According to r2SCAN+rVV10, a surface O atom (bonded to Hf, and to Hf of the adsorbate; accepting an H bond from O; level with the adsorbate-free surface's top heavy atom) beside the adsorbed product of the step O-Hf(NEt2)3* + H2O → O-Hf(NEt2)2(OH)* + HNEt2 (earlier: Hf(NEt2)4 binds at O-H and loses NEt2 as HNEt2) on HfO$_2$(-111) (monoclinic, hydroxylated, 2.3 terminal OH nm⁻² + 2.3 bridging OH nm⁻²) (θ = 0.76 nm⁻²) (remark: the product may have lower forms) has a length of the O–Hf bond of 2.07 Å, an O–Hf(ads) bond length of 1.92 Å and a d(H···A) of the H-bond accepted from O of 1.90 Å.